crystal & case & theory & remark & log10 k for the surface reaction of the adsorbed reactant (k in s⁻¹, 300 °C) & log10 k for the surface reaction of the adsorbed reactant (k in s⁻¹, 400 °C) \\
\hline
(101)-oriented alpha-cristobalite SiO$_{2}$ with a silanol number of 4.9 OH/nm2 (all single silanols) & reaction O-SiH2(NEt2)* + NH3 → O-SiH(NH2)(NEt2)* + H2 (co-reactant's ligand exchange; following O-H* + SiH2(NEt2)2 → O-SiH2(NEt2)* + HNEt2; the grafted Si is bonded to one O of the surface), slab area 1.63 nm² per cell & transition-state theory on HSE06-D3(BJ)//r2SCAN+rVV10 & r2SCAN+rVV10 missed its lab check on barriers; a higher saddle may lie on the way & 0.1 & 1.8 \\